DFT results

Formula  Space group  System  Theory  Density of electronic states g(E) within roughly 0.4 eV on either side of the Fermi level [states/eV per atom]
rhombohedral PtAgBi6  #148  neutral bismuth on the silver site, simulation box of 32 atoms  HLE17  0.543
δ′-Ti2N  -  aluminum atom occupying a titanium lattice site, x_Al = 12.5%  HSE06  0.309